Computed values

Task: estimate the r²SCAN on r²SCAN+rVV10 geometries result for a surface Hf atom (bonded to 6 O, and to F of the adsorbate; 1.9 Å below the adsorbate-free surface's top heavy atom) beside intact adsorbed HF on hydroxylated monoclinic HfO2 (-111) facet with 2.3 terminal OH and 2.3 μ-OH groups per nm² (coverage 0.76 per nm²) (remark: at best metastable, as a reacted form is lower).
Answer: atoms-in-molecules (AIM) charge on Hf in the ground state 2.65 e and Bader charge on Hf in the core-hole state, including the charge of the hole 2.79 e

Q: What does rev-vdW-DF2//r²SCAN+rVV10 give for the etch step (*O)SiF3 + ClF3(g) → *OClF2 + SiF4(g) (ClF3 breaking the last Si-O back bond; once the site has reacted with 1 HF) on amorphous SiO2 with 4.1 F per nm² (at the Si that starts bonded to F at 1.56, F at 1.57, F at 1.57 and O at 1.61 Å, whose 1.61 Å bond breaks, 1.45 nm² cell) (remark: not checked against measurements; one patch of a glass that a learned potential made; one site of one small amorphous model; other bonds change too; the surface is metastable, as it has a lower form)?
A: The E_rxn (non-interacting products minus non-interacting reactants) is -0.03 eV and the energy of the adsorbed products relative to the separated reactants is -0.33 eV.

Q: What does CCSD(T)//ωB97X-D3(BJ) give for the gas-phase dissociative electron attachment e⁻ + Sb(OMe)3 → Sb(OMe)2⁻ + OCH3 (remark: not checked against measurements)?
A: The 0 K thermochemical limit for the reaction is 2.14 eV.

Task: estimate the HSE06 (relaxed in HSE06) result for an O vacancy holding two H in amorphous In-Zn oxide (In:Zn = 1:1) (mean over sites) (remark: a learned potential made the glass; not checked against measurements; a larger cell would probably lower r2SCAN's barrier at most sites).
Answer: lowest single-step barrier for H2 formation from two metal-bound H atoms in charge state 0 1.24 eV and min. single-hop barrier (2 metal-bound H → 1 metal-bound H + OH, charge 0) 1.04 eV

Q: What does PBE0-D3(BJ)//ωB97X-D3(BJ) give for Br⁺ fragment ion production via e⁻ + AlH2Br → AlH2 + Br⁺ + 2e⁻ in the gas phase (remark: not checked against measurements)?
A: The 0 K thermochemical limit for the reaction is 16.08 eV.

Task: estimate the RPBE//r²SCAN+rVV10 result for the etch step (*Ge)2SiF2 + F(g) → (*Ge)SiF3 + *Ge• (F• breaking the Si-Ge back bond, from the Si side; once the site has reacted with 1 F2; Ge in place of three of the site's Si neighbours) on Si(100)-(2×1), with one F on each dimer atom (1.18 nm² cell) (remark: not checked against measurements; the path was followed in a higher electronic state).
Answer: reaction energy referenced to the separated reactants -3.92 eV

Q: What does ωB97M-V//r²SCAN+rVV10 give for the etch step (*Ge)2(*SiH)GeH + H2O(g) → (*Ge)2(*SiH)Ge(OH) + H2(g) (H2O replacing H) on Si0.5Ge0.5(100)-(2×1), with one H on each dimer atom (1.22 nm² cell) (remark: not checked against measurements; one random arrangement of the alloy)?
A: The adsorption energy before reaction (negative if bound) is -0.27 eV, the energy of the separated products relative to the separated reactants is 0.10 eV, the reaction energy before product desorption, relative to the separated reactants is -0.01 eV and the energy to desorb the gaseous product is 0.11 eV.

Q: What does transition-state theory on optB88-vdW//r²SCAN+rVV10 give for the reaction HfCpCl3 → Hf(C5H5)Cl2* + Cl* (HfCpCl3 = trichloro(cyclopentadienyl)hafnium) on hydroxylated monoclinic ZrO2(-111), with 4.5 bridging OH per nm² (1.33 nm² cell, gas at 10 Pa) (remark: r2SCAN+rVV10 missed its lab check on sticking probabilities; includes a rearrangement of the surface; the product can fall back, so it assumes a further step that takes 1 s)?
A: The log10(net TOF / s⁻¹) at 150 °C, without competing reactions is 1.6, the log10(net TOF / s⁻¹) at 250 °C, without competing reactions is 1.2, the log10(net TOF / s⁻¹) at 350 °C, without competing reactions is 0.9 and the log10(net TOF / s⁻¹) at 450 °C, without competing reactions is 0.7.

Q: What does optB88-vdW//rev-vdW-DF2 give for Al(CH3CH(CH2)CH3)(dmap) adsorbed on Al-terminated θ-CuAl2(001) (dmap: 1-dimethylamino-2-propoxide) (remark: the same calculation in rev-vdW-DF2 missed its lab check)?
A: The formation energy (reference states: Al(s), CH4(g), H2O(g), NH3(g), H2(g)) is 3.59 eV.

Q: What does r²SCAN+rVV10 give for the reaction O-[C3H9Si]* + AlMe3 → O-AlMe2* + [C3H9Si]Me (AlMe3 = trimethylaluminium) at a full inhibitor layer of (dimethylamino)trimethylsilane (bound by SiMe3(NMe2) + H* → SiC3H9* + C2H7N; 2.7 per nm²), less one molecule per cell, on amorphous Al2O3 film surface with an areal OH density of 7.2/nm² (1.11 nm² cell) (remark: not checked against measurements; one patch of a glass that a learned potential made; the slab has a lower form)?
A: The reaction energy from the separated reactants to the adsorbed products is -1.02 eV and the reaction energy to the fully separated products, referenced to the separated reactants is -0.41 eV.

Q: What does ωB97M-V//ωB97X-D3(BJ) give for the gas-phase dissociation Me2SO2 → CH3SO2 + CH3 (parent molecule: dimethyl sulfone) (remark: not checked against measurements)?
A: The bond dissociation energy D_0 is 3.01 eV.

Task: estimate the r²SCAN+rVV10 result for the reaction C4H9S* + H* → BuSH at a full inhibitor layer of butanethiol (bound by BuSH + OH* → C4H9S* + H2O; 5.2 per nm²) on amorphous InGaZnO4 film surface with an areal OH density of 6.9/nm² (1.16 nm² cell) (remark: this method missed its lab check on layers' densities and losses; one patch of a glass that a learned potential made; the slab has a lower form).
Answer: activation barrier 1.24 eV, ΔE_rxn (adsorbed products) 1.08 eV, E_rxn, separated final state 2.04 eV and ΔE_des (gaseous product) 0.96 eV

Task: estimate the HISS result for the nitrogen-on-oxygen substitutional defect in amorphous indium-gallium-zinc oxide (In:Ga:Zn molar ratio of 1:1:2) (at an O site originally bonded to Ga at 1.86 Å, Ga at 1.88 Å, Zn at 1.99 Å) (remark: a learned potential made the glass; not checked against measurements, and a related check on crystals missed; a single hole may be bound too weakly; one site in one model; includes a lasting rearrangement of the glass).
Answer: correlation energy U 1.20 eV

Q: What does PBEsol ΔSCF on r²SCAN+rVV10 geometries give for a C atom (in C11H24HfN3; bonded to H, 2 C and Hf; one of 5 alike) of reacted HfCp(NMe2)3 (turned into C11H24HfN3 (with H from the slab, on O)) on surface-hydroxylated anatase TiO2(001) (4.7 OH_t/nm²) (coverage 0.78 per nm²) (remark: its lab check passed, but had no case like this; the real surface's full reconstruction is left out; other products may be lower)?
A: The C 1s XPS peak position on a binding-energy scale zeroed at the adsorbate-free surface's vacuum level and calibrated with one measured line is 289.82 eV.

Q: What does r²SCAN+rVV10 give for wurtzite-type AlN with boron substituted on 4.17% and yttrium on 4.17% of the cation sites (stress-free, one quasi-random Al44B2Y2N48 cell)?
A: The average effective coordination number of N is 3.8 and the average bond distance of N to its bonded neighbors is 1.878 angstrom.

Task: estimate the a collision-limit estimate on ωB97M-V//PBE0-D3(BJ) result for the gas-phase reaction [InMe2Cl]2 → 2 InMe2Cl (remark: not checked against measurements).
Answer: upper limit of log10 k∞ (k∞ in s⁻¹) at 200 °C 3.3, upper limit of log10 k∞ (k∞ in s⁻¹) at 300 °C 5.9 and upper limit of log10 k∞ (k∞ in s⁻¹) at 400 °C 7.7

Task: estimate the ωB97M-V/SMD//B3LYP-D4 with no outer waters result for aqueous [TiF3(OH)(H2O)2] (distorted octahedral, singlet).
Answer: E(HOMO) -11.850 eV, E(LUMO) (may correspond to a diffuse state) 0.225 eV, Gibbs energy of solvation in a continuum solvent -120.4 kJ/mol and electric dipole moment 10.22 D

Q: What does LAK on r²SCAN geometries give for a Zn atom (bonded to 4 O; 3.06 Å from the defect) at an O vacancy holding one H (charge -1; as H on metal; the missing O was bonded to 1 In and 2 Ga; nearest metals Ga at 1.8 Å, Ga at 2.0 Å, Ga at 2.8 Å, In at 3.0 Å and Zn at 3.3 Å) in amorphous In-Ga-Zn oxide (In:Ga:Zn = 1:3:2) (remark: such values missed their lab check; a learned potential made the glass; metals trap two of the electrons, and in HSE06 such forms are almost never as stable as charge +1; includes a lasting rearrangement of the glass)?
A: The ⁶⁷Zn quadrupolar coupling constant C_Q is 20.2 MHz.

Q: What does PBE0-D3(BJ)//ωB97X-D3(BJ) give for the gas-phase dissociative ionization e⁻ + Zn(nPr) → Zn + nPr⁺ (rearranged) + 2 e⁻ (remark: not checked against measurements)?
A: The 0 K thermochemical limit for the reaction is 7.71 eV.

Q: What does rev-vdW-DF2//r²SCAN+rVV10 give for the etch step (*N)2(*NH)SiF + FNO(g) → (*N)2SiF2 + *NH(NO) (FNO breaking the Si-N back bond (to *NH)) on Si3N4(0001) (β phase) covered by NH2 at 6.0 per nm² and NH at 6.0 per nm² (1.50 nm² cell) (remark: not checked against measurements)?
A: The adsorption energy before reaction (negative if bound) is -0.29 eV and the reaction energy referenced to the separated reactants is 0.89 eV.

Q: What does LC-ωPBE-D3(BJ)/SMD//B3LYP-D4 give for the aqueous cleavage of the Si-O bond of Si(C2H5)(OH)2-OSiH3 (a cluster model of a low-k film or a silane's monolayer) by HF (3 further explicit waters, etchant at 1 mol/L, associative path) (remark: this method missed its lab check)?
A: The Δ‡G at 25 °C (greatest increase from the reactants or any preceding local minimum) is 72.7 kJ/mol and the log10 of the per-bond transition state theory rate in s⁻¹ at 25 °C in 1 M etchant is 0.1.

Task: estimate the CCSD(T)//ωB97X-D3(BJ) result for the gas-phase dissociative ionization e⁻ + Me2NNH2 → CH3N(CH2)NH2⁺ + H + 2 e⁻ (parent molecule: 1,1-dimethylhydrazine).
Answer: 0 K thermochemical limit for the reaction 9.51 eV

Q: What does r²SCAN+rVV10//rev-vdW-DF2 give for cyclo[CH(SiH2)CHCHCHCH](ads) on Mo3Si(110), Si-terminated (remark: the same calculation in rev-vdW-DF2 missed its lab check)?
A: The E_form (ref. SiH4(g), CH4(g), H2(g)) is 4.94 eV.

Task: estimate the r²SCAN+rVV10 result for a single Ir adatom on a monolayer of Ir adopting the in-plane lattice of Ru(0001) (remark: not checked against measurements; the added element's arrangement is assumed).
Answer: adatom migration barrier for hopping in the most favourable direction 0.358 eV